First-principles data

| compound | case | theory | remark | gas-phase electronic term ΔE‡_gas of the Gibbs energy of activation at 25 °C [kJ/mol] | solvation part of ΔG_act (continuum model, T = 25 °C) [kJ/mol] | ZPE correction to the activation free energy at 25 °C [kJ/mol] | ΔH‡_thermal (25 °C, excl. ZPE) [kJ/mol] | activation entropy term −TΔS‡ at 25 °C [kJ/mol] |
|---|---|---|---|---|---|---|---|---|
| HF2⁻ attack on Si(GeH3)(OH)2–H (molecular model of SiGe) in water with rupture of the Si–H bond | 3 extra explicit H2O, [etchant] = 1 M, associative pathway | ωB97M-V/SMD//B3LYP-D4 | this method missed its lab check | -82.8 | 78.3 | 4.2 | -1.2 | 55.8 |
| aqueous cleavage of the Si-H bond of Si-H on the dimer of a nine-atom cage cut from Si(100) and capped with H (a cluster model of silicon) by F⁻ | 3 extra explicit H2O, [etchant] = 1 M, associative pathway | ωB97M-V/SMD//B3LYP-D4 | this method missed its lab check; B3LYP-D4 and ωB97M-V disagree, so the saddle may be misplaced; a lower path may exist | 16.8 | 65.8 | -1.4 | -6.5 | 71.8 |
| Si-Ge bond oxidation in SiGe (modeled as a Si(OH)3-GeH3 cluster) by peracetic acid (PAA) in aqueous solution | explicit solvation by 3 extra waters, 1 molar etchant, oxidation in more than one elementary step | ωB97M-V/SMD//B3LYP-D4 | this method missed its lab check; ωB97M-V's barriers for Ge and SiGe are far above those from measured etch rates | 37.3 | -26.2 | 10.5 | -4.1 | 63.7 |
| splitting of the Si–N linkage of Si(OSiH3)2(NH2)-NHSiH3 (a molecular model of silicon oxynitride) by a molecule of H3PO4 in aqueous media | 3 extra explicit H2O, [etchant] = 1 M, associative pathway | ωB97M-V/SMD//B3LYP-D4 | this method missed its lab check; probably overstates the barrier, as another protonated group would leave first; ωB97M-V's Si-N barriers are far below those from measured etch rates | 73.6 | -44.1 | -7.4 | -2.3 | 4.0 |
| the aqueous cleavage of the Mo-O bond of MoO2(OH)-OMoO2OH (a cluster model of MoO3) by HO2⁻ (keeping its O-O bond) | 3 further explicit waters, etchant at 1 mol/L, a path on which the metal first binds the new group | ωB97M-V/SMD//B3LYP-D4 | this method missed its lab check; the vibrations don't confirm a saddle; the metal has fewer neighbors than in many solids, so may react far more easily than its film; the metal may hold too few waters; ωB97M-V's barriers on metals are below measured ones; forms with a further bridge, which can be much lower, were left out | 81.6 | -21.6 | -10.3 | -0.1 | 0.2 |
| the aqueous cleavage of the Si-N bond of SiF3-NHSiH3 (a cluster model of silicon nitride) by F⁻ with NH4⁺ | 3 further explicit waters, etchant at 1 mol/L, its parts already together, associative path | ωB97M-V/SMD//B3LYP-D4 | this method missed its lab check; ωB97M-V's Si-N barriers are far below those from measured etch rates | 70.1 | -30.5 | -8.9 | -4.9 | 11.4 |
| aqueous cleavage of the Al-N bond of Al(OH)2(H2O)-NHAl(OH)2(H2O) (a cluster model of AlN) by NH2OH (by its O) | 3 additional explicit water molecules, 1 M etchant, pathway in which the metal first binds the incoming group | ωB97M-V/SMD//B3LYP-D4 | this method missed its lab check; the metal has fewer neighbors than in many solids, so may react far more easily than its film; the metal may hold too few waters; ωB97M-V's barriers on metals are below measured ones; forms with a further bridge, which can be much lower, were left out | 45.2 | 10.5 | -3.4 | -1.9 | 5.3 |
| Ge–H bond breaking by F⁻ attack on Ge(SiH3)(OH)2-H in water (cluster model for SiGe) | 3 extra explicit H2O, [etchant] = 1 M, associative pathway | ωB97M-V/SMD//B3LYP-D4 | this method missed its lab check; ωB97M-V's barriers for Ge and SiGe are far above those from measured etch rates | -8.7 | 74.7 | 5.5 | -5.8 | 67.2 |